Relaxed structures from a DFT study of Pd on Si's site at the Frank partial of interstitial type in Si (Fd-3m)

They can include metastable forms and reference structures, such as a clean host or a free molecule. Learned potentials proposed many of the starting structures, and made any amorphous part.

The defect in the dipole's cell (PdSi623, charge -1, net moment 1 μB), relaxed in r2SCAN:
624
Lattice="20.0514 -20.3168 -0.0005 20.2121 20.3168 -0.0013 0 0 15.3992" pbc="T T T"
Si 25.356 -12.394 0.017
Si 25.374 -10.051 0.05
Si 18.651 -9.757 0.018
Si 14.119 -9.159 0.007
Si 20.9 -9.008 0.035
Si 14.138 -6.768 0.043
Si 25.574 6.786 0.032
Si 18.799 9.021 0.033
Si 25.584 9.179 -0.002
Si 21.048 9.771 0.013
Si 14.328 12.406 0.016
Si 27.659 -9.521 0.09
Si 27.658 -7.14 0.099
Si 20.932 -6.655 0.07
Si 29.918 -6.544 0.101
Si 23.213 -5.967 0.084
Si 16.374 -5.896 0.064
Si 29.949 -4.146 0.121
Si 23.272 -3.588 0.117
Si 16.39 -3.516 0.111
Si 25.569 -2.893 0.129
Si 11.801 -2.811 0.119
Si 18.671 -2.736 0.116
Si 21.052 2.749 0.112
Si 27.93 2.842 0.102
Si 23.333 3.527 0.098
Si 16.457 3.604 0.129
Si 23.339 5.909 0.055
Si 16.498 5.98 0.091
Si 9.777 6.56 0.124
Si 18.778 6.669 0.069
Si 12.041 7.143 0.109
Si 12.037 9.525 0.09
Si 14.32 10.061 0.051
Si 25.665 -0.471 0.207
Si 18.728 -0.365 0.178
Si 21.009 0.376 0.17
Si 14.169 2.894 0.159
Si 9.757 4.164 0.172
Si 27.97 0.346 0.297
Si 14.179 0.473 0.272
Si 11.916 -0.294 0.424
Si 8.293 -1.337 1.476
Si 31.491 1.408 1.509
Si 6.004 -1.135 1.604
Si 33.706 -1.1 1.69
Si 5.946 1.126 1.661
Si 33.741 1.166 1.695
Si 3.835 1.955 1.747
Si 37.785 1.979 1.744
Si 22.069 18.352 1.74
Si 19.724 -19.145 1.76
Si 17.551 -15.995 1.848
Si 6.383 -4.765 1.843
Si 8.502 -3.632 1.842
Si 35.814 -1.944 1.76
Si 22.123 16.01 1.839
Si 19.919 19.159 1.761
Si 24.113 -16.063 1.874
Si 19.747 -15.204 1.863
Si 26.441 -13.253 1.941
Si 13.095 -13.186 1.88
Si 19.752 -12.872 1.902
Si 15.272 -12.217 1.897
Si 21.987 -12.144 1.92
Si 15.281 -9.863 1.929
Si 10.812 -9.569 1.896
Si 17.508 -9.01 1.947
Si 10.858 -7.191 1.89
Si 33.322 -4.725 1.895
Si 35.618 -4.245 1.875
Si 31.223 3.681 1.878
Si 6.359 4.738 1.899
Si 33.317 4.812 1.859
Si 28.848 7.22 1.889
Si 22.198 9.031 1.94
Si 28.89 9.597 1.893
Si 24.426 9.889 1.92
Si 17.7 12.157 1.917
Si 24.43 12.247 1.886
Si 19.935 12.885 1.897
Si 26.613 13.226 1.867
Si 13.248 13.267 1.943
Si 19.929 15.217 1.857
Si 28.741 -10.441 2.019
Si 22.014 -9.808 1.957
Si 24.289 -9.18 1.976
Si 30.997 -7.487 2.015
Si 24.318 -6.815 2.007
Si 17.528 -6.649 1.984
Si 26.599 -6.197 2.027
Si 12.98 -6.028 1.971
Si 19.791 -5.876 1.998
Si 12.971 -3.592 2.033
Si 19.831 -3.512 2.034
Si 22.124 -2.784 2.042
Si 15.233 -2.735 2.043
Si 24.497 2.747 2.025
Si 19.894 3.528 2.033
Si 26.75 3.615 2.013
Si 19.922 5.893 1.996
Si 26.732 6.052 1.962
Si 13.109 6.207 2.038
Si 22.186 6.667 1.976
Si 15.389 6.828 2.012
Si 8.694 7.496 2.034
Si 15.408 9.192 1.978
Si 17.684 9.821 1.955
Si 10.954 10.449 2.015
Si 26.655 -3.788 2.053
Si 28.933 -3.135 2.088
Si 22.184 -0.407 2.083
Si 24.475 0.346 2.103
Si 17.582 0.422 2.109
Si 17.604 2.799 2.055
Si 10.792 3.155 2.132
Si 13.072 3.799 2.075
Si 15.313 -0.339 2.168
Si 28.923 -0.692 2.351
Si 10.873 0.717 2.425
Si 8.818 -0.067 3.34
Si 30.927 0.134 3.355
Si 5.023 -1.925 3.551
Si 32.552 -1.565 3.635
Si 7.142 1.595 3.583
Si 34.701 1.957 3.62
Si 20.744 -18.344 3.691
Si 2.866 -1.158 3.656
Si 36.826 -1.142 3.683
Si 2.831 1.155 3.671
Si 36.838 1.172 3.69
Si 18.913 18.355 3.695
Si 20.825 -16.001 3.784
Si 23.043 -15.264 3.802
Si 16.47 -15.219 3.783
Si 16.436 -12.898 3.818
Si 23.077 -12.95 3.842
Si 18.648 -12.094 3.832
Si 11.958 -10.225 3.823
Si 9.708 -6.537 3.805
Si 5.178 -4.214 3.759
Si 9.726 -4.147 3.79
Si 32.256 -3.857 3.82
Si 7.442 3.88 3.821
Si 29.977 4.19 3.799
Si 34.517 4.247 3.775
Si 29.989 6.572 3.81
Si 32.126 7.73 3.804
Si 25.582 9.183 3.849
Si 27.742 10.255 3.818
Si 21.048 12.112 3.825
Si 27.784 12.618 3.798
Si 23.261 12.922 3.807
Si 16.612 12.96 3.841
Si 23.221 15.244 3.769
Si 16.639 15.274 3.801
Si 18.855 16.012 3.78
Si 25.357 -12.392 3.866
Si 25.375 -10.048 3.9
Si 18.654 -9.753 3.868
Si 27.66 -9.519 3.94
Si 14.119 -9.159 3.857
Si 20.903 -9.006 3.885
Si 27.66 -7.136 3.949
Si 14.139 -6.768 3.892
Si 20.931 -6.654 3.919
Si 23.211 -5.966 3.934
Si 16.374 -5.895 3.913
Si 27.916 2.837 3.949
Si 23.332 3.527 3.943
Si 23.338 5.91 3.903
Si 16.498 5.98 3.939
Si 18.778 6.669 3.918
Si 25.57 6.791 3.882
Si 18.799 9.021 3.882
Si 12.037 9.526 3.937
Si 21.048 9.771 3.862
Si 14.322 10.057 3.902
Si 14.333 12.4 3.866
Si 29.923 -6.55 3.956
Si 29.945 -4.152 3.989
Si 23.263 -3.59 3.966
Si 16.392 -3.515 3.959
Si 25.552 -2.881 3.983
Si 11.801 -2.811 3.968
Si 18.673 -2.736 3.962
Si 18.735 -0.364 4.019
Si 21.021 0.376 4.003
Si 21.052 2.75 3.959
Si 14.169 2.894 4.008
Si 16.457 3.604 3.977
Si 9.756 4.162 4.022
Si 9.777 6.559 3.974
Si 12.041 7.143 3.958
Si 25.564 -0.457 4.079
Si 14.178 0.473 4.12
Si 27.83 0.314 4.198
Si 11.916 -0.295 4.272
Si 8.287 -1.338 5.327
Si 31.4 1.365 5.351
Si 5.997 -1.135 5.457
Si 5.937 1.126 5.514
Si 33.686 1.16 5.499
Si 19.756 -19.147 5.628
Si 35.845 -1.942 5.619
Si 33.741 -1.103 5.565
Si 3.823 1.953 5.603
Si 37.83 1.983 5.621
Si 22.074 18.35 5.594
Si 19.926 19.158 5.618
Si 24.111 -16.064 5.725
Si 17.561 -15.991 5.703
Si 19.754 -15.202 5.716
Si 13.082 -13.199 5.727
Si 15.266 -12.226 5.746
Si 10.811 -9.568 5.746
Si 10.857 -7.19 5.74
Si 6.382 -4.764 5.694
Si 33.329 -4.728 5.745
Si 35.623 -4.243 5.725
Si 8.501 -3.632 5.692
Si 31.194 3.662 5.701
Si 6.357 4.738 5.748
Si 33.31 4.793 5.706
Si 28.842 7.224 5.741
Si 28.888 9.601 5.744
Si 24.429 12.249 5.737
Si 19.937 12.884 5.748
Si 26.612 13.227 5.719
Si 19.932 15.216 5.71
Si 22.126 16.008 5.69
Si 26.44 -13.253 5.791
Si 19.756 -12.87 5.753
Si 21.989 -12.143 5.77
Si 15.276 -9.87 5.779
Si 22.013 -9.808 5.807
Si 24.288 -9.181 5.826
Si 17.504 -9.015 5.796
Si 17.524 -6.653 5.834
Si 12.98 -6.029 5.821
Si 19.787 -5.88 5.847
Si 19.921 5.893 5.845
Si 26.725 6.05 5.81
Si 22.184 6.668 5.825
Si 22.197 9.031 5.79
Si 15.41 9.189 5.828
Si 17.685 9.819 5.806
Si 24.424 9.892 5.771
Si 17.702 12.155 5.768
Si 13.252 13.262 5.791
Si 28.741 -10.442 5.868
Si 31.001 -7.492 5.868
Si 24.313 -6.817 5.856
Si 26.593 -6.199 5.876
Si 26.634 -3.791 5.903
Si 12.971 -3.592 5.882
Si 19.823 -3.516 5.884
Si 28.912 -3.146 5.946
Si 22.113 -2.786 5.893
Si 15.234 -2.735 5.892
Si 22.145 -0.409 5.943
Si 24.481 2.749 5.878
Si 17.603 2.799 5.903
Si 19.892 3.528 5.88
Si 26.74 3.611 5.863
Si 13.073 3.798 5.924
Si 13.11 6.205 5.886
Si 15.39 6.826 5.863
Si 8.693 7.495 5.883
Si 10.956 10.445 5.866
Si 15.314 -0.339 6.014
Si 17.584 0.422 5.952
Si 24.414 0.351 5.978
Si 10.793 3.154 5.981
Si 28.835 -0.703 6.214
Si 10.876 0.716 6.274
Si 8.822 -0.067 7.186
Si 30.86 0.084 7.194
Si 5.018 -1.924 7.406
Si 7.147 1.595 7.429
Si 34.651 1.947 7.446
Si 32.529 -1.578 7.474
Si 2.859 -1.159 7.516
Si 36.832 -1.14 7.547
Si 2.829 1.154 7.537
Si 36.802 1.174 7.525
Si 20.741 -18.345 7.568
Si 20.824 -16.002 7.638
Si 16.464 -15.226 7.633
Si 5.177 -4.213 7.611
Si 9.727 -4.147 7.64
Si 29.968 4.174 7.643
Si 34.508 4.238 7.624
Si 27.784 12.617 7.649
Si 23.221 15.245 7.622
Si 18.854 16.013 7.631
Si 18.917 18.357 7.554
Si 23.042 -15.265 7.654
Si 23.076 -12.951 7.693
Si 16.43 -12.904 7.668
Si 25.356 -12.395 7.717
Si 18.642 -12.098 7.682
Si 11.956 -10.228 7.673
Si 25.373 -10.051 7.749
Si 18.65 -9.758 7.718
Si 14.117 -9.162 7.707
Si 20.898 -9.01 7.735
Si 14.136 -6.77 7.742
Si 9.708 -6.537 7.656
Si 32.249 -3.87 7.667
Si 7.443 3.88 7.669
Si 29.988 6.564 7.655
Si 25.567 6.79 7.732
Si 32.123 7.725 7.655
Si 18.799 9.02 7.734
Si 25.581 9.182 7.699
Si 21.048 9.771 7.713
Si 27.742 10.253 7.671
Si 21.048 12.112 7.677
Si 14.334 12.4 7.717
Si 23.26 12.923 7.66
Si 16.613 12.96 7.692
Si 16.639 15.275 7.653
Si 27.658 -9.523 7.789
Si 27.655 -7.141 7.798
Si 20.925 -6.659 7.769
Si 29.919 -6.559 7.805
Si 23.204 -5.972 7.784
Si 16.372 -5.897 7.763
Si 29.936 -4.162 7.839
Si 23.25 -3.595 7.817
Si 16.388 -3.517 7.81
Si 25.535 -2.887 7.835
Si 11.802 -2.811 7.818
Si 18.667 -2.738 7.813
Si 21.043 2.75 7.81
Si 27.899 2.828 7.799
Si 23.321 3.53 7.796
Si 16.458 3.603 7.828
Si 23.333 5.912 7.754
Si 16.499 5.979 7.791
Si 9.777 6.559 7.823
Si 18.779 6.668 7.769
Si 12.042 7.139 7.807
Si 12.039 9.52 7.786
Si 14.322 10.056 7.751
Si 25.525 -0.463 7.934
Si 18.717 -0.365 7.872
Si 20.991 0.377 7.86
Si 14.17 2.894 7.858
Si 9.757 4.162 7.871
Si 14.183 0.473 7.97
Si 11.919 -0.295 8.122
Si 27.785 0.302 8.06
Si 8.294 -1.337 9.175
Si 31.376 1.358 9.174
Si 6.005 -1.135 9.305
Si 33.659 1.157 9.344
Si 33.706 -1.105 9.419
Si 5.952 1.126 9.364
Si 19.704 -19.146 9.486
Si 6.383 -4.764 9.544
Si 8.503 -3.632 9.542
Si 35.817 -1.939 9.47
Si 3.842 1.954 9.453
Si 37.758 1.974 9.486
Si 31.186 3.653 9.544
Si 22.122 16.01 9.542
Si 22.061 18.353 9.453
Si 19.908 19.159 9.485
Si 24.114 -16.062 9.575
Si 17.547 -15.999 9.557
Si 19.744 -15.208 9.567
Si 26.441 -13.254 9.64
Si 13.079 -13.206 9.578
Si 19.747 -12.876 9.604
Si 15.261 -12.231 9.596
Si 21.983 -12.148 9.621
Si 15.273 -9.874 9.629
Si 10.81 -9.572 9.597
Si 17.501 -9.018 9.647
Si 10.857 -7.193 9.591
Si 33.324 -4.73 9.597
Si 35.618 -4.243 9.574
Si 6.359 4.738 9.598
Si 33.303 4.784 9.557
Si 28.846 7.209 9.594
Si 22.197 9.031 9.641
Si 28.89 9.591 9.594
Si 24.425 9.89 9.621
Si 17.7 12.157 9.621
Si 24.43 12.248 9.587
Si 19.935 12.886 9.599
Si 26.612 13.227 9.569
Si 13.249 13.26 9.64
Si 19.928 15.218 9.562
Si 28.74 -10.445 9.717
Si 22.008 -9.813 9.657
Si 24.284 -9.187 9.676
Si 31.001 -7.504 9.713
Si 24.307 -6.824 9.706
Si 17.521 -6.657 9.684
Si 26.587 -6.209 9.726
Si 12.98 -6.03 9.671
Si 19.782 -5.883 9.698
Si 26.624 -3.802 9.749
Si 12.971 -3.593 9.733
Si 19.817 -3.519 9.735
Si 22.104 -2.791 9.745
Si 15.234 -2.735 9.743
Si 24.471 2.746 9.727
Si 19.893 3.528 9.735
Si 26.73 3.608 9.715
Si 19.921 5.892 9.697
Si 26.722 6.046 9.66
Si 13.11 6.206 9.737
Si 22.184 6.667 9.678
Si 15.39 6.827 9.713
Si 8.694 7.494 9.733
Si 15.409 9.191 9.679
Si 17.684 9.82 9.657
Si 10.956 10.437 9.712
Si 28.9 -3.158 9.79
Si 22.122 -0.413 9.792
Si 24.38 0.347 9.826
Si 17.583 0.421 9.811
Si 17.603 2.798 9.756
Si 10.793 3.155 9.831
Si 13.073 3.799 9.774
Si 15.313 -0.34 9.869
Si 28.813 -0.714 10.04
Si 10.879 0.717 10.123
Si 8.826 -0.069 11.037
Si 30.819 0.102 11.032
Si 5.027 -1.925 11.252
Si 32.485 -1.571 11.332
Si 7.153 1.595 11.282
Si 20.747 -18.345 11.397
Si 2.871 -1.158 11.36
Si 36.777 -1.144 11.417
Si 2.834 1.155 11.374
Si 36.718 1.17 11.4
Si 34.537 1.918 11.35
Si 18.877 18.361 11.413
Si 20.824 -16.003 11.486
Si 23.041 -15.266 11.503
Si 16.447 -15.237 11.484
Si 23.075 -12.953 11.542
Si 16.42 -12.913 11.519
Si 18.634 -12.105 11.532
Si 11.957 -10.232 11.523
Si 9.708 -6.537 11.505
Si 5.178 -4.214 11.46
Si 9.728 -4.147 11.489
Si 32.24 -3.869 11.515
Si 7.444 3.881 11.52
Si 29.969 4.148 11.498
Si 34.487 4.221 11.483
Si 29.995 6.545 11.51
Si 32.122 7.719 11.506
Si 25.583 9.181 11.549
Si 27.743 10.251 11.518
Si 21.048 12.112 11.526
Si 27.785 12.616 11.497
Si 23.261 12.922 11.508
Si 16.607 12.964 11.543
Si 23.221 15.243 11.47
Si 16.632 15.279 11.506
Si 18.847 16.016 11.483
Si 25.354 -12.397 11.566
Si 25.37 -10.055 11.599
Si 18.645 -9.763 11.568
Si 27.655 -9.528 11.638
Si 14.117 -9.164 11.557
Si 20.894 -9.015 11.585
Si 27.652 -7.15 11.647
Si 14.137 -6.771 11.593
Si 20.921 -6.664 11.619
Si 29.918 -6.577 11.646
Si 23.199 -5.979 11.634
Si 16.372 -5.898 11.614
Si 27.893 2.814 11.642
Si 23.337 5.91 11.607
Si 16.498 5.98 11.641
Si 18.778 6.669 11.619
Si 25.57 6.788 11.584
Si 18.799 9.02 11.584
Si 12.038 9.523 11.639
Si 21.047 9.771 11.563
Si 14.321 10.06 11.602
Si 14.329 12.405 11.571
Si 29.933 -4.191 11.672
Si 23.245 -3.604 11.666
Si 16.389 -3.517 11.661
Si 25.528 -2.903 11.684
Si 11.802 -2.811 11.668
Si 18.669 -2.738 11.667
Si 18.726 -0.365 11.73
Si 21.007 0.376 11.725
Si 21.048 2.749 11.664
Si 14.169 2.894 11.709
Si 23.328 3.527 11.653
Si 16.457 3.604 11.679
Si 9.758 4.163 11.722
Si 9.778 6.56 11.674
Si 12.042 7.142 11.658
Si 25.494 -0.483 11.764
Si 14.181 0.473 11.822
Si 27.729 0.285 11.861
Si 11.918 -0.295 11.973
Si 8.295 -1.338 13.026
Si 31.139 1.227 13.147
Si 6.006 -1.135 13.154
Si 5.948 1.126 13.211
Si 33.475 1.141 13.248
Si 19.727 -19.147 13.314
Si 35.736 -1.927 13.34
Si 33.595 -1.116 13.323
Si 3.836 1.955 13.298
Si 37.789 1.975 13.302
Si 22.071 18.35 13.292
Si 19.922 19.158 13.317
Si 24.114 -16.063 13.424
Si 17.549 -15.999 13.401
Si 19.744 -15.207 13.414
Si 13.07 -13.22 13.431
Si 15.253 -12.236 13.447
Si 10.811 -9.571 13.445
Si 10.858 -7.192 13.439
Si 6.383 -4.765 13.393
Si 35.606 -4.237 13.425
Si 8.503 -3.633 13.392
Si 31.158 3.585 13.411
Si 6.359 4.738 13.448
Si 33.274 4.764 13.408
Si 28.852 7.212 13.442
Si 28.892 9.591 13.441
Si 24.43 12.247 13.436
Si 19.935 12.885 13.447
Si 26.613 13.226 13.417
Si 19.928 15.217 13.409
Si 22.123 16.008 13.389
Si 26.441 -13.254 13.49
Si 19.748 -12.876 13.452
Si 21.983 -12.149 13.47
Si 15.272 -9.877 13.479
Si 22.007 -9.815 13.506
Si 24.282 -9.19 13.526
Si 17.501 -9.019 13.497
Si 17.523 -6.656 13.534
Si 12.98 -6.029 13.521
Si 19.786 -5.881 13.549
Si 33.313 -4.717 13.455
Si 19.922 5.893 13.547
Si 26.733 6.046 13.508
Si 22.185 6.668 13.528
Si 22.197 9.031 13.491
Si 15.408 9.192 13.529
Si 17.684 9.82 13.505
Si 24.425 9.89 13.471
Si 17.7 12.156 13.468
Si 13.241 13.272 13.492
Si 28.74 -10.443 13.568
Si 30.995 -7.496 13.57
Si 24.306 -6.829 13.555
Si 26.584 -6.219 13.574
Si 26.631 -3.819 13.593
Si 12.971 -3.593 13.583
Si 19.825 -3.516 13.587
Si 28.903 -3.173 13.598
Si 22.116 -2.788 13.599
Si 15.233 -2.735 13.593
Si 24.492 2.743 13.581
Si 17.603 2.798 13.606
Si 19.893 3.528 13.586
Si 26.75 3.609 13.568
Si 13.073 3.8 13.625
Si 13.109 6.207 13.587
Si 15.389 6.828 13.563
Si 8.693 7.495 13.583
Si 10.954 10.443 13.566
Si 28.864 -0.748 13.707
Si 22.16 -0.411 13.658
Si 15.312 -0.339 13.719
Si 24.439 0.343 13.697
Si 17.582 0.422 13.662
Si 10.793 3.156 13.681
Si 10.877 0.718 13.974
Si 8.824 -0.068 14.887
Si 5.025 -1.925 15.101
Pd 30.519 0.137 15.121
Si 7.149 1.596 15.13
Si 34.601 1.931 15.128
Si 20.745 -18.344 15.241
Si 32.341 -1.49 15.246
Si 2.868 -1.159 15.206
Si 36.808 -1.142 15.233
Si 2.832 1.155 15.221
Si 36.765 1.173 15.205
Si 18.899 18.357 15.241
Si 20.824 -16.002 15.333
Si 16.451 -15.231 15.328
Si 5.178 -4.214 15.308
Si 9.727 -4.148 15.339
Si 34.494 4.226 15.319
Si 27.785 12.615 15.346
Si 23.221 15.243 15.319
Si 16.632 15.277 15.349
Si 18.848 16.014 15.329
Si 23.042 -15.264 15.351
Si 23.076 -12.951 15.391
Si 16.427 -12.907 15.365
Si 18.64 -12.099 15.38
Si 11.96 -10.226 15.372
Si 9.709 -6.538 15.354
Si 32.264 -3.817 15.378
Si 7.443 3.881 15.37
Si 29.993 4.176 15.365
Si 30.002 6.562 15.36
Si 32.126 7.729 15.358
Si 27.744 10.251 15.366
Si 21.048 12.112 15.375
Si 23.261 12.922 15.358
Si 16.608 12.963 15.389
